Calculated properties

According to r2SCAN+rVV10, originally bare TiN(100) in which 5.6 N per nm² were replaced by 3 F apiece (surface unit cell of 0.71 nm²) (remark: a rebuilt layer, which a real surface needn't reach) has an initial-state mean Bader charge of the surface titanium atoms that go on to bond 1 added F of 1.78 e, a q_Ti from Bader analysis, averaged over surface Ti with 1 bonded added F, after modification of 1.86 e, a starting mean length of the surviving Ti–N back bonds at surface Ti to which 1 added F will be bonded of 2.111 Å and an average backbond length to N after the modification for surface Ti bound to 1 of the added F (intact backbonds only) of 2.089 Å. At the r2SCAN+rVV10 level, the (10-10) face of beta-Si3N4, initially pristine, after chlorine adsorption to a coverage of 6.0 atoms per nm² (surface unit cell of 1.32 nm²) (remark: a rebuilt layer, which a real surface needn't reach) shows an initial-state mean Bader charge of the surface nitrogen atoms that go on to bond 1 added Cl of -2.28 e, a q_N from Bader analysis, averaged over surface N with 1 bonded added Cl, after modification of -1.69 e, a starting mean length of the surviving N–Si back bonds at surface N to which 1 added Cl will be bonded of 1.614 Å and an average backbond length to Si after the modification for surface N bound to 1 of the added Cl (intact backbonds only) of 1.735 Å. According to r2SCAN+rVV10, an initially adsorbate-free β-Ga2O3(010) surface in a rearranged configuration, with O atoms replaced at an areal density of 2.9 nm⁻², each by 2 Br (surface unit cell of 1.37 nm²) (remark: a rebuilt layer, which a real surface needn't reach) has an initial-state mean Bader charge of the surface gallium atoms that go on to bond 1 added Br of 1.94 e, a q_Ga from Bader analysis, averaged over surface Ga with 1 bonded added Br, after modification of 1.87 e, a starting mean length of the surviving Ga–O back bonds at surface Ga to which 1 added Br will be bonded of 1.973 Å and an average backbond length to O after the modification for surface Ga bound to 1 of the added Br (intact backbonds only) of 1.966 Å. According to r2SCAN+rVV10, HBr/InP(110) (6.1 molecules nm⁻² adsorbed on the clean surface) (surface unit cell of 1.47 nm²) (remark: a rebuilt layer, which a real surface needn't reach) has an initial-state mean Bader charge of the surface phosphorus atoms that go on to bond 1 added H of -0.85 e, a q_P from Bader analysis, averaged over surface P with 1 bonded added H, after modification of -0.13 e, a starting mean length of the surviving P–In back bonds at surface P to which 1 added H will be bonded of 2.534 Å and an average backbond length to In after the modification for surface P bound to 1 of the added H (intact backbonds only) of 2.544 Å. According to r2SCAN+rVV10, Si0.5Ge0.5(100)-(2×1), with one H on each dimer atom, after adsorbing 19.6 O per nm² (1.23 nm² cell) (remark: a rebuilt layer, which a real surface needn't reach; one random arrangement of the alloy) has a mean Bader charge before the modification, lifted surface Ge bonded to 3 O of the added atoms of 0.14 e and a Bader charge after modification (mean), lifted surface Ge bonded to 3 added O of 2.29 e. According to r2SCAN+rVV10, HCl-modified α-Al2O3(0001) (2.9 molecules/nm² adsorbed on the bare surface) (surface unit cell of 1.37 nm²) has an initial-state mean Bader charge of the surface aluminum atoms that go on to bond 1 added Cl of 2.55 e, a q_Al from Bader analysis, averaged over surface Al with 1 bonded added Cl, after modification of 2.56 e, a starting mean length of the surviving Al–O back bonds at surface Al to which 1 added Cl will be bonded of 1.687 Å and an average backbond length to O after the modification for surface Al bound to 1 of the added Cl (intact backbonds only) of 1.786 Å. According to r2SCAN+rVV10, Si(110) bearing one H per top Si atom, following adsorption of 1.6 HCl per nm² (surface unit cell of 1.25 nm²) (remark: a rebuilt layer, which a real surface needn't reach) has an initial-state mean Bader charge of the surface silicon atoms that go on to bond 1 added H of 0.67 e, a q_Si from Bader analysis, averaged over surface Si with 1 bonded added H, after modification of 1.36 e, a dbb(Si–Si), mean over intact back bonds, before modification, surface Si bonded to 1 added H of 2.346 Å and a final mean length of surviving Si–Si back bonds at surface Si coordinated by 1 added H of 2.338 Å. At the r2SCAN+rVV10 level, restructured pre-fluorinated m-HfO2(-111) carrying F, after O-to-F exchange of 3.1 O nm⁻² at 2 F per O removed (surface unit cell of 1.31 nm²) (remark: a rebuilt layer, which a real surface needn't reach) shows an initial-state mean Bader charge of the surface hafnium atoms that go on to bond 1 added F of 2.79 e, a q_Hf from Bader analysis, averaged over surface Hf with 1 bonded added F, after modification of 2.82 e, an initial average length of the back bonds to fluorine and oxygen left intact by the modification, for surface hafnium that binds 1 of the introduced fluorine atoms of 2.146 Å and a mean bond length of the unbroken Hf–F and Hf–O backbonds after surface modification (surface Hf bound to 1 of the added F atoms) of 2.141 Å. At the r2SCAN+rVV10 level, the hydroxylated (0001) face of hexagonal-phase La2O3 in a rearranged configuration with OH, after exchanging 10.0 OH per square nanometer for chlorine (surface unit cell of 1.20 nm²) (remark: a rebuilt layer, which a real surface needn't reach) shows an initial-state mean Bader charge of the surface lanthanum atoms that go on to bond 3 added Cl of 2.15 e, a q_La from Bader analysis, averaged over surface La with 3 bonded added Cl, after modification of 2.09 e, a starting mean length of the surviving La–O back bonds at surface La to which 3 added Cl will be bonded of 2.520 Å and an average backbond length to O after the modification for surface La bound to 3 of the added Cl (intact backbonds only) of 2.317 Å. At the r2SCAN+rVV10 level, initially bare AlN(10-10), after adsorbing 4.3 H per nm² (0.93 nm² cell) shows an initial-state mean Bader charge of the surface nitrogen atoms that go on to bond 1 added H of -2.42 e, a q_N from Bader analysis, averaged over surface N with 1 bonded added H, after modification of -2.07 e, a starting mean length of the surviving N–Al back bonds at surface N to which 1 added H will be bonded of 1.804 Å and an average backbond length to Al after the modification for surface N bound to 1 of the added H (intact backbonds only) of 1.890 Å. According to r2SCAN+rVV10, initially bare cubic TaN(100), after replacing 10.4 N per nm² by O (surface unit cell of 0.77 nm²) (remark: a rebuilt layer, which a real surface needn't reach; the starting surface has a lower form) has an initial-state mean Bader charge of the surface tantalum atoms that go on to bond 2 added O of 1.90 e, a q_Ta from Bader analysis, averaged over surface Ta with 2 bonded added O, after modification of 2.02 e, a starting mean length of the surviving Ta–N back bonds at surface Ta to which 2 added O will be bonded of 2.219 Å and an average backbond length to N after the modification for surface Ta bound to 2 of the added O (intact backbonds only) of 2.154 Å. According to r2SCAN+rVV10, bare Ir(111) following sulfur adsorption, 11.8 × 10¹⁴ cm⁻² S added (surface unit cell of 0.76 nm²) (remark: a rebuilt layer, which a real surface needn't reach) has an initial-state mean Bader charge of the surface iridium atoms that go on to bond 1 added S of -0.03 e, a q_Ir from Bader analysis, averaged over surface Ir with 1 bonded added S, after modification of 0.06 e, a dbb(Ir–Ir), mean over intact back bonds, before modification, surface Ir bonded to 1 added S of 2.701 Å and a final mean length of surviving Ir–Ir back bonds at surface Ir coordinated by 1 added S of 2.736 Å. According to r2SCAN+rVV10, HCl/a-InGaZnO4 (coverage 0.9 nm⁻², clean starting surface) (surface unit cell of 1.16 nm²) (remark: one patch of a glass that a learned potential made) has an initial-state mean Bader charge of the surface zinc atoms that go on to bond 1 added Cl of 1.28 e, a q_Zn from Bader analysis, averaged over surface Zn with 1 bonded added Cl, after modification of 1.29 e, a starting mean length of the surviving Zn–O back bonds at surface Zn to which 1 added Cl will be bonded of 1.903 Å and an average backbond length to O after the modification for surface Zn bound to 1 of the added Cl (intact backbonds only) of 1.977 Å.